Calculated properties

ordered GaTe0.5S0.5 [No. 164], +0.8% [1-100] uniaxial strain; HSE06+D3; lattice parameter a: 3.860 angstrom; unit-cell edge length c: 32.99 angstrom; D_calc: 4.689 g/cc; mean nearest-neighbor separation: 2.463 angstrom; minimum first-shell coordination distance d_min of S: 2.408 angstrom; distance from S to its farthest first-shell neighbor: 2.420 angstrom